First-principles data

r2SCAN meta-GGA predicts that monoclinic Cs₂SnP₂ in C2/c, #15 has an ε_elec from r2SCAN of 5.41.
r2SCAN meta-GGA predicts that orthorhombic ZnAu₂O₄ in Fddd, #70 has a magnetic moment per atom of 0.00 μB/atom.
an independent-particle absorption spectrum (r²SCAN+rVV10, shifted to HSE06's gap) predicts that hexagonal KCuS in P6₃/mmc, #194 has a birefringence (λ = 589 nm) of 0.512, a refractive index at 589 nm of 2.43 and a computed optical absorption edge minus bandgap of 0.01 eV.
r²SCAN+rVV10 predicts that B31 RhSi has a density ρ of 8.02 g/cm³, an E_hull (compound itself excluded from the hull) of -54 meV per atom, an atomisation energy per atom of 6.17 eV atom⁻¹ and a density of states at the Fermi level of 0.26 per eV per atom. Experiment gives it a density of 8.071 g/cm³ (MnP type, X-ray density).
r2SCAN meta-GGA gives cubic TaTc₃ in Fm-3m, #225 a magnetic moment per atom of 0.00 μB/atom.
DFT (PBEsol) gives tetragonal TiIn in P4/mmm, #123 an intrinsic (phonon-limited) resistivity along the easy transport direction at 300 K of 13.46 uOhm cm, a ratio of the resistivity along the least conductive direction to that along the most conductive of 2.25, a Ziman resistivity ρe-ph at T = 77 K of 2.20 uOhm cm, a relative temperature coefficient of the electron-phonon resistivity, d(ln ρ)/dT, at 300 K of 0.37 % per K, a Drude scattering time τ at 300 K of 16.7 fs and a ħω_p (PBEsol) of 4.21 eV.
r2SCAN meta-GGA predicts that orthorhombic SrRh₂Ga₂ in Fddd, #70 has a plasmonic figure of merit −ε′/ε″ at 800 nm of 0.00, a reflectivity at 800 nm of 56 %, a visible light transmission (VLT) at 10 nm film thickness of 29 % and a polarised reflectance contrast ΔR at 800 nm of 23 points.
r2SCAN meta-GGA gives lambda-Ta₂O₅ a magnetic moment per atom of 0.00 μB/atom.